Simulation summary

| formula | symmetry | system | method | result |
|---|---|---|---|---|
| YNiC2 | Amm2 | - | r2SCAN | bulk modulus B0 166 GPa |
| ordered Mg0.5Zn0.5SiAs2 | No. 82 | Fe substituting for Si | r²SCAN, against HSE06's band edges | donor ionization energy ΔED from the conduction band edge 1.68 eV; acceptor ionization energy 0.51 eV; deepest defect transition level, from the nearer of the VBM and CBM 0.51 eV |
| Nb2SiTe4 | No. 2 | - | r²SCAN+D4 | E_exf 16.6 meV/Å² |
| Sc6WO12 | No. 148 | - | the study of doping limits (r²SCAN, against HSE06's band edges) | n-type doping limit below the conduction band minimum 0.66 eV; Fermi-level limit for hole doping, measured upward from the top of the valence band 1.83 eV |
| ordered MgSnAs1.5P0.5(101) | No. 5 | - | r²SCAN+rVV10 | specific surface energy 0.83 J m⁻² |
| Ti2SiN | No. 194 | - | r2SCAN | mass density 4.68 g/cc; energy of cohesion 6.02 eV atom⁻¹; DOS(EF) 0.323 per eV per atom |
| OsPt3Si4 | Pm | - | r2SCAN | formation enthalpy -0.65 eV atom⁻¹ |
| Mn3Ga2O8 | C2/m | - | HSEsol | magnetization M 0.00 μB per atom |